Calculations on a H_O center (2-fold site) in silver aluminate (AgAlO2) in No. 33 (1 out of 16) with r²SCAN+rVV10 yield a substitution energy of 5.15 eV. With r2SCAN meta-GGA, we obtain for the CrThS3 (100) surface in No. 62 (7.1 Å thick film) (remark: not the ground state; doubtful: the cells may differ in a second way, such as a distortion that only some of them made, so their differences needn't come from the stated change) a surface energy of 0.76 J/m². Calculations on a neutral Nb-on-Ta antisite in TaNb7N4 in P3m1 (48-atom cell, from the pure elements) with HSE06 hybrid DFT (remark: doubtful: it includes the strain energy of another functional's geometry) yield a formation energy of -0.03 eV. Calculations on the AlAuTa2 (110) surface in No. 99 (8.0 Å thick film) with WC (remark: doubtful: it includes the strain energy of another functional's geometry) yield a surface energy of 2.23 J/m². With r²SCAN+D3(BJ), we obtain for a Nb_V center (next to 1 S and 5 Se) in ordered MoVS2.5Se1.5 in No. 6 (1 out of 4) a density of states within about 0.4 eV of the Fermi level of 0.494 states/eV per atom. Calculations on the InAuNi2 (100) surface in No. 119 (5.7 Å thick film) with DFT-LDA yield a work function of 4.62 eV. With r2SCAN meta-GGA, we obtain for a neutral Pd_Pt center (next to 4 Pd, 6 Pt and 2 V) in Pd2Pt4V in No. 12 (supercell of 28 atoms) a mean outward shift of the defect site's first shell of neighbours of 0.003 Å and a largest shift of a host atom of 0.039 Å. With DFT-LDA, we obtain for Se substituting for P in a sheet of GeP (1 in 24) (remark: doubtful) a work function of 4.58 eV. Calculations on a neutral Sc_Y center in Ir5Sc4Y in No. 123 (supercell of 40 atoms) with r2SCAN meta-GGA yield a mean outward shift of the defect site's first shell of neighbours of -0.044 Å and a largest shift of a host atom of 0.071 Å. Calculations on a neutral Hg vacancy (site 3 of 7) in Hg7SeTe6 in Cm (42-atom cell, from the pure elements) with DFT-LDA (remark: doubtful: it includes the strain energy of another functional's geometry) yield a formation energy of 1.79 eV. With r2SCAN meta-GGA, we obtain for the (110) surface of Fr2Pd3Te4 in Fmmm (11.9 Å film) (remark: doubtful: the gap is so narrow that the bands may be crossed or inverted) a calculated smallest direct gap of 0.121 eV. With HSE06 hybrid DFT, we obtain for a neutral Sr vacancy in Sr4PtAg in P4/mmm (24-atom cell) a density of states within about 0.4 eV of the Fermi level of 0.428 states/eV per atom.